Computed values

[transition-state theory on r²SCAN+rVV10] a-Al2O3 with a surface OH coverage of 7.2 per nm², MoF6 adsorbed on a full inhibitor layer of butylphosphonic acid (bound by BuPO3H2 + OH* → PC4H10O3* + H2O; 5.4 per nm²), 1.11 nm² supercell, gas pressure 10 Pa (remark: not checked against measurements; one patch of a glass that a learned potential made; the reference layer relaxed to a lower form; the slab has a lower form; with estimated vibrations): log10(θ) at adsorption-desorption equilibrium for the intact molecule, 400 °C, reactions ignored = -9.3
[transition-state theory on ωB97M-V//r²SCAN+rVV10] SiO2 (amorphous, dried, strained exposed Si, 1.4 free OH/nm²), GeCl4 adsorbed, 1.45 nm² supercell, gas pressure 10 Pa (remark: not checked against measurements; one patch of a glass that a learned potential made; the slab has a lower form): log10(θ) at adsorption-desorption equilibrium for the intact molecule, 250 °C, reactions ignored = -6.8
[transition-state theory on optB88-vdW//r²SCAN+rVV10] clean Mo(110) surface, H2 adsorbed on a full inhibitor layer of acetic acid (bound by AcOH → C2H3O* + O* + ½ H2; 3.9 per nm²), 1.54 nm² supercell, gas pressure 10 Pa (remark: r2SCAN+rVV10 missed its lab check on layers' densities and losses): log10(θ) at adsorption-desorption equilibrium for the intact molecule, 250 °C, reactions ignored = -7.2
[transition-state theory on rev-vdW-DF2//r²SCAN+rVV10] clean Ru(0001) surface, RuO4 adsorbed on a full inhibitor layer of iodoethane (bound by EtI → C2H4* + I* + ½ H2; 2.5 per nm²), less one molecule per cell,, 1.57 nm² supercell, gas pressure 10 Pa (remark: not checked against measurements; with estimated vibrations): log10(θ) at adsorption-desorption equilibrium for the intact molecule, 250 °C, reactions ignored = 0.0
[transition-state theory on rev-vdW-DF2//r²SCAN+rVV10] silicon (100) surface, 2×1 dimer reconstruction, with one hydrogen atom on each dimer atom, B2H6 adsorbed, 1.18 nm² supercell, gas pressure 10 Pa (remark: not checked against measurements): log10(θ) at adsorption-desorption equilibrium for the intact molecule, 250 °C, reactions ignored = -8.9
[transition-state theory on optB88-vdW//r²SCAN+rVV10] bare CoSi2(111), ending in a Si-Co-Si trilayer, HfCl4 adsorbed, 1.10 nm² cell, gas at 10 Pa (remark: not checked against measurements): log10(θ) at adsorption-desorption equilibrium for the intact molecule, 250 °C, reactions ignored = -6.6
[transition-state theory on optB88-vdW//r²SCAN+rVV10] clean Cu(111) surface, tetrakis(dimethylamido)titanium adsorbed, 0.88 nm² supercell, gas pressure 10 Pa (remark: not checked against measurements; crowded by its periodic images): log10(θ) at adsorption-desorption equilibrium for the intact molecule, 250 °C, reactions ignored = -6.8
[transition-state theory on r²SCAN+rVV10] clean W(110) surface, tetrakis(ethylmethylamido)hafnium adsorbed on a full inhibitor layer of butanal (bound by butanal → C4H7O* + ½ H2; 4.0 per nm²), less one molecule per cell,, 1.48 nm² supercell, gas pressure 10 Pa (remark: not checked against measurements; with estimated vibrations): log10(θ) at adsorption-desorption equilibrium for the intact molecule, 250 °C, reactions ignored = -6.7
[transition-state theory on rev-vdW-DF2//r²SCAN+rVV10] amorphous TiO2 with 4.1 OH per nm², bis(ethylbenzene)molybdenum adsorbed, 1.46 nm² cell, gas at 10 Pa (remark: not checked against measurements; an electron probably moves on adsorption; one patch of a glass that a learned potential made; the adsorbed molecule is an ion): log10(θ) at adsorption-desorption equilibrium for the intact molecule, 250 °C, reactions ignored = -2.0
[transition-state theory on optB88-vdW//r²SCAN+rVV10] pristine C54-TiSi2(001), tetrakis(dimethylamido)hafnium adsorbed on a full inhibitor layer of acetic acid (bound by AcOH → C2H3O2* + H*; 3.2 per nm²), 1.57 nm² supercell, gas pressure 10 Pa (remark: not checked against measurements; the slab has a lower form; with estimated vibrations): log10(θ) at adsorption-desorption equilibrium for the intact molecule, 250 °C, reactions ignored = -5.2
[transition-state theory on optB88-vdW//r²SCAN+rVV10] amorphous HfO2 with 6.7 OH per nm², tetrakis(dimethylamido)hafnium adsorbed on a full inhibitor layer of butanethiol (bound by BuSH + OH* → C4H9S* + H2O; 3.3 per nm²), less one molecule per cell,, 1.19 nm² cell, gas at 10 Pa (remark: not checked against measurements; one patch of a glass that a learned potential made; with estimated vibrations): log10(θ) at adsorption-desorption equilibrium for the intact molecule, 250 °C, reactions ignored = -9.0
[transition-state theory on ωB97M-V//r²SCAN+rVV10] amorphous Si3N4 film surface with NH2 and NH site densities of 4.3 and 4.3 nm⁻², respectively, Mo(CO)6 adsorbed on a full inhibitor layer of butylamine (bound by BuNH2 → C4H11N*; 1.7 per nm²), 1.16 nm² supercell, gas pressure 10 Pa (remark: not checked against measurements; one patch of a glass that a learned potential made; the slab has a lower form; with estimated vibrations): log10(θ) at adsorption-desorption equilibrium for the intact molecule, 250 °C, reactions ignored = -7.0